According to LDA (VWN), Hf4C3Se [Cmmm] has an electronic DOS in a window of about ±0.2 eV centered on the Fermi energy of 0.261 states/eV per atom. At the GGA-PBEsol level, WBO4 [I-4] shows an electronic DOS in a window of about ±0.2 eV centered on the Fermi energy of 0.671 states/eV per atom. According to OFR2, Rh2Co3 [I4/mmm] (at 6 GPa) has an electronic DOS in a window of about ±0.2 eV centered on the Fermi energy of 1.258 states/eV per atom, a spin polarization ratio near the Fermi energy of -24.72 % and a largest single-site spin moment (m_max) of 1.718 μB. According to r²SCAN, TiW7 [P4/mmm] has an electronic DOS in a window of about ±0.2 eV centered on the Fermi energy of 0.362 states/eV per atom. At the r²SCAN level, TiVIr6 [P-6m2] (at 5 GPa) shows an electronic DOS in a window of about ±0.2 eV centered on the Fermi energy of 0.517 states/eV per atom. At the r²SCAN-L level, alpha-TiPt shows an electronic DOS in a window of about ±0.2 eV centered on the Fermi energy of 0.994 states/eV per atom and a mean carrier speed at the Fermi energy of 3.368 10⁵ m/s. At the HISS+SOC level, La2Ni2SnSiAs2 [P4mm] (+1% biaxial strain in the (001) plane, other dimensions held) shows an electronic DOS in a window of about ±0.2 eV centered on the Fermi energy of 0.432 states/eV per atom. At the OFR2 level, SnIn2Se2Te2 [I-4m2] shows an electronic DOS in a window of about ±0.2 eV centered on the Fermi energy of 0.305 states/eV per atom. According to MS1, SnGe5Pb2 [Pmm2] (-2.25% uniaxial strain along [001]) has an electronic DOS in a window of about ±0.2 eV centered on the Fermi energy of 0.128 states/eV per atom. According to GGA-PBEsol, Y3Ge7 [Cmmm] has an electronic DOS in a window of about ±0.2 eV centered on the Fermi energy of 0.368 states/eV per atom. According to GGA-PBEsol, Ta2Al3Ti2 [R-3m] has an electronic DOS in a window of about ±0.2 eV centered on the Fermi energy of 0.862 states/eV per atom. According to r²SCAN, Bi4Sb3Se [Pm] (on the lattice of Bi4As3Se) has an electronic DOS in a window of about ±0.2 eV centered on the Fermi energy of 0.407 states/eV per atom. According to vdW-DF-cx, Ir3P2 [P-4m2] has an electronic DOS in a window of about ±0.2 eV centered on the Fermi energy of 0.634 states/eV per atom. At the TPSS level, cubic perovskite SrNbO3 [Pm-3m] (+2% biaxial strain in the (001) plane) shows an electronic DOS in a window of about ±0.2 eV centered on the Fermi energy of 0.251 states/eV per atom. At the HSE level, LaNiAl [C2/m] (+3.38% shear strain between [010] and [100]) shows an electronic DOS in a window of about ±0.2 eV centered on the Fermi energy of 0.378 states/eV per atom, a total energy per atom referenced to zero strain of 3.938 meV/atom and a shearing stress of 1.786 GPa. At the r²SCAN+rVV10 level, Ta2RhTe6 [C2/m] shows an electronic DOS in a window of about ±0.2 eV centered on the Fermi energy of 0.471 states/eV per atom. At the GGA-PBEsol level, Y2Co2CIn2 [C2/m] (at 10 GPa) shows an electronic DOS in a window of about ±0.2 eV centered on the Fermi energy of 0.665 states/eV per atom. According to GGA-PBEsol, MnAgCuAl [F-43m] (+2% biaxial strain in the (001) plane, other dimensions held) has an electronic DOS in a window of about ±0.2 eV centered on the Fermi energy of 0.354 states/eV per atom, a mean carrier speed at the Fermi energy of 7.565 10⁵ m/s, a spin polarization ratio near the Fermi energy of -11.39 %, a largest single-site spin moment (m_max) of 3.597 μB, an E_MAE (easy axis > 0) of 0.002 meV/atom and a K_MCA (> 0 for an easy axis) of 0.018 MJ/m³. At the BEEF-vdW level, Ti3Cu5 [Cmmm] (on the lattice of Ti3Co5) shows an electronic DOS in a window of about ±0.2 eV centered on the Fermi energy of 0.985 states/eV per atom. According to r²SCAN, Al3IrO [R-3c] has an electronic DOS in a window of about ±0.2 eV centered on the Fermi energy of 0.266 states/eV per atom. At the HSE level, Nb6MoOs [Pmmm] shows an electronic DOS in a window of about ±0.2 eV centered on the Fermi energy of 0.544 states/eV per atom. According to vdW-DF2, CoNi2 [C2/m] (-3% uniaxial strain along [010], other dimensions held) has an electronic DOS in a window of about ±0.2 eV centered on the Fermi energy of 1.027 states/eV per atom, a spin polarization ratio near the Fermi energy of -69.86 % and a largest single-site spin moment (m_max) of 1.564 μB. At the optB88-vdW level, Mg3La3CoPd2 [P-62m] shows an electronic DOS in a window of about ±0.2 eV centered on the Fermi energy of 0.789 states/eV per atom. According to r²SCAN-L, delta′-NbN [P63/mmc] (+3.38% shear strain between [0001] and [1-100]) has an electronic DOS in a window of about ±0.2 eV centered on the Fermi energy of 0.196 states/eV per atom, a mean carrier speed at the Fermi energy of 4.234 10⁵ m/s, a total energy per atom referenced to zero strain of 7.677 meV/atom and a shearing stress of 6.772 GPa. According to optPBE-vdW, BaPdAuGa [R3m] has an electronic DOS in a window of about ±0.2 eV centered on the Fermi energy of 0.519 states/eV per atom and a mean carrier speed at the Fermi energy of 5.792 10⁵ m/s. At the rVV10 level, W2TiSe4Te2 [P3m1] shows an electronic DOS in a window of about ±0.2 eV centered on the Fermi energy of 0.425 states/eV per atom. According to optB88-vdW, Ti2TaAl3 [Cmmm] has an electronic DOS in a window of about ±0.2 eV centered on the Fermi energy of 0.670 states/eV per atom. At the HSE level, Y2MnCu4As3 [P-4m2] shows an electronic DOS in a window of about ±0.2 eV centered on the Fermi energy of 0.219 states/eV per atom, a spin polarization ratio near the Fermi energy of -31.76 % and a largest single-site spin moment (m_max) of 4.270 μB. At the MGGAC level, Pt3CuNi4 [Pmm2] shows an electronic DOS in a window of about ±0.2 eV centered on the Fermi energy of 0.678 states/eV per atom, a spin polarization ratio near the Fermi energy of -54.32 % and a largest single-site spin moment (m_max) of 0.980 μB. According to vdW-DF3-opt2, Au7Cu [I4/mmm] (remark: doubtful) has an electronic DOS in a window of about ±0.2 eV centered on the Fermi energy of 0.261 states/eV per atom. According to WC, VCrFe [P4/nmm] has an electronic DOS in a window of about ±0.2 eV centered on the Fermi energy of 0.677 states/eV per atom, a spin polarization ratio near the Fermi energy of -0.40 % and a largest single-site spin moment (m_max) of 1.760 μB. According to BEEF-vdW, FeTi2Si2 [P4/mbm] (+1.5% biaxial strain in the (100) plane, other dimensions held) has an electronic DOS in a window of about ±0.2 eV centered on the Fermi energy of 0.578 states/eV per atom, a spin polarization ratio near the Fermi energy of -5.84 % and a largest single-site spin moment (m_max) of 1.104 μB.